Simulation summary

According to HSE06, O_i in tellurium dioxide (TeO2) in #43 (remark: further charges may be stable) has a transition level above valence band (0/-2) of 2.21 eV and a transition level below conduction band (0/-2) of 2.19 eV.